DFT results

transition-state theory on r2SCAN+rVV10 predicts that methoxo(methyl)bis(methylcyclopentadienyl)hafnium adsorbed on monoclinic HfO2(-111) chlorinated to 2.3 Cl/nm² at terminal sites and 6.9 Cl/nm² at bridging sites (in-plane cell area 1.31 nm², pressure of the gas 10 Pa) (remark: not checked against measurements; includes the strain of a crowded layer) has a log10 of the equilibrium fractional coverage by the intact molecule, ignoring reactions (250 °C) of -8.4. transition-state theory on r2SCAN+rVV10 gives bis(2,4-dimethylpentadienyl)ruthenium adsorbed on a full inhibitor layer of aniline (bound by aniline → C6H6N* + ½ H2; 5.4 per nm²), less one molecule per cell, on pristine Cu(111) (in-plane cell area 1.48 nm², pressure of the gas 10 Pa) (remark: not checked against measurements; with estimated vibrations) a log10 of the equilibrium fractional coverage by the intact molecule, ignoring reactions (250 °C) of -10.3. transition-state theory on r2SCAN+rVV10 predicts that H2 adsorbed on amorphous MoO3 with 4.1 OH per nm² (a model of molybdenum's native oxide), carrying the product of Mo(cht)(CO)3 → Mo(cht)(CO)2* + CO (in-plane cell area 1.46 nm², pressure of the gas 10 Pa) (remark: not checked against measurements; one patch of a glass that a learned potential made; the precursor's own reaction is doubtful; the reference surface relaxed to a lower form) has a log10 of the equilibrium fractional coverage by the intact molecule, ignoring reactions (250 °C) of -5.6. transition-state theory on optB88-vdW//r2SCAN+rVV10 gives bis(ethylcyclopentadienyl)ruthenium adsorbed on a full inhibitor layer of benzenethiol (bound by PhSH → C6H5S* + ½ H2; 1.9 per nm²) on pristine Ru(0001) (in-plane cell area 1.57 nm², pressure of the gas 10 Pa) (remark: not checked against measurements; with estimated vibrations) a log10 of the equilibrium fractional coverage by the intact molecule, ignoring reactions (250 °C) of -6.3.